Simulation summary

Calculations on sulfur on the silicon site at the undissociated 60° dislocation in cubic Si [Fd-3m] (Burgers vector 1/2⟨110⟩, line along ⟨110⟩, glide plane (111), core structure: glide set, with a 5/7 ring and its core atoms paired along the line, one defect per 15.4 Å of line) with HSE06 on r2SCAN geometries (remark: the same calculation in r2SCAN missed its lab check) yield an E_b to the dislocation (E_b > 0 attractive), E_F − E_VBM = 0.23 eV of 1.08 eV and an E_b to the dislocation (E_b > 0 attractive), E_F − E_VBM = 0.73 eV of 1.90 eV.

Calculations on substitutional Ta on the Si site at the Si-core 90° Shockley partial in cubic SiC [F-43m] (Burgers vector 1/6⟨112⟩, line along ⟨110⟩, glide plane (111), core structure: glide set, with the double-period reconstruction, one defect per 12.3 Å of line) with DFT (r2SCAN) (remark: this method missed its lab check in Si) yield an E_b to the dislocation (E_b > 0 attractive), E_F − E_VBM = 0.52 eV of 0.90 eV and an E_b to the dislocation (E_b > 0 attractive), E_F − E_VBM = 1.72 eV of 0.98 eV.